DFT results

BN_ads on ruthenium (0001); rev-vdW-DF2; shortest bond from adsorbate B to surface Ru: 2.09 Å; shortest bond from adsorbate N to surface Ru: 2.13 Å; B-N bond length within the adsorbate: 1.40 Å
B2H6/RuAl(110), clean surface, undissociated, 1.00 molecules/nm²; r2SCAN+rVV10 (remark: at best metastable, as a reacted form is lower in r2SCAN+rVV10); shortest bond from adsorbate B to surface Ru: 2.15 Å; shortest bond from adsorbate H to surface Ru: 1.88 Å; largest change in B-H bond length on adsorption: 0.061 Å